Q: What does BEEF-vdW give for Al7Cu (space group P4/mmm, tetragonal) (remark: doubtful)?
A: The DOS near E_F (about ±0.2 eV) is 0.362 states/eV per atom.

Q: What does r2SCAN+SOC give for omega-Nb?
A: The DOS near E_F (about ±0.2 eV) is 0.944 states/eV per atom.

Task: estimate the GGA-PBEsol result for La2SrSe3 (space group P-3m1, trigonal).
Answer: DOS near E_F (about ±0.2 eV) 0.446 states/eV per atom, Hill shear modulus 33.69 GPa, Hill-averaged Young's modulus 85.89 GPa, single-crystal elastic constant C11 106.0 GPa, single-crystal elastic constant C12 34.87 GPa and single-crystal elastic constant C13 49.63 GPa

Q: What does r2SCAN+rVV10 give for Sn2Sc6C (space group P-3m1, trigonal) (constrained to the Sc6Sn2O lattice)?
A: The DOS near E_F (about ±0.2 eV) is 1.146 states/eV per atom.

Task: estimate the r²SCAN result for AuAgY2Te (space group P-6m2, hexagonal) (at a pressure of 1.5 GPa).
Answer: DOS near E_F (about ±0.2 eV) 0.923 states/eV per atom

Q: What does r2SCAN+SOC give for CuAuBa2 (space group R3m, rhombohedral) (uniaxially strained by +1.2% along [1-100])?
A: The DOS near E_F (about ±0.2 eV) is 0.660 states/eV per atom and the mean magnitude of the group velocity on the Fermi surface is 3.425 10⁵ m/s.

Task: estimate the r²SCAN result for YScPdCu (space group F-43m).
Answer: DOS near E_F (about ±0.2 eV) 0.677 states/eV per atom, mean magnitude of the group velocity on the Fermi surface 5.403 10⁵ m/s, Drude plasma energy ħω_p averaged over directions 5.577 eV and direction-averaged ρλ 9.321 10⁻¹⁶ Ω m²

Q: What does r2SCAN+D3(BJ)+SOC give for MnBaSi (space group P4/nmm, tetragonal)?
A: The DOS near E_F (about ±0.2 eV) is 0.710 states/eV per atom, the largest single-site spin moment (m_max) is 3.752 μ_B and the magnitude of the largest atomic orbital magnetic moment is 0.005 μ_B.

Task: estimate the r2SCAN+rVV10 result for IrNiCu2 (space group Pmm2).
Answer: DOS near E_F (about ±0.2 eV) 1.129 states/eV per atom and mean magnitude of the group velocity on the Fermi surface 2.519 10⁵ m/s

Task: estimate the LDA+SOC result for Au3Al (space group Pm-3m, cubic).
Answer: DOS near E_F (about ±0.2 eV) 0.335 states/eV per atom and mean magnitude of the group velocity on the Fermi surface 10.33 10⁵ m/s

Q: What does SG4 give for Al3Ag (space group Pmmm, orthorhombic)?
A: The DOS near E_F (about ±0.2 eV) is 0.325 states/eV per atom, the Drude plasma energy ħω_p averaged over directions is 9.378 eV and the direction-averaged ρλ is 7.509 10⁻¹⁶ Ω m².

Q: What does HLE17 give for Co8Ru (space group I4/mmm, tetragonal)?
A: The DOS near E_F (about ±0.2 eV) is 0.712 states/eV per atom, the spin polarization P close to the Fermi level is -66.85 % and the largest single-site spin moment (m_max) is 1.799 μ_B.